CsVBr3 in P63/mmc, +4.5% biaxial strain in (10-10), no Poisson relaxation by HSE06+D3(BJ) (remark: not the ground state) -> calculated band gap 3.49 eV